Task: estimate the r2SCAN+rVV10 result for C8H9N3O2 (space group P-1).
Answer: electrons per atom (filled shells, C 2p) 2.6, band centre from the valence band top (filled shells, C 2p) -5.97 eV, electrons per atom (filled shells, H 1s) 0.7, band centre from the valence band top (filled shells, H 1s) -6.33 eV, electrons per atom (filled shells, O 2p) 4.1 and band centre from the valence band top (filled shells, O 2p) -5.40 eV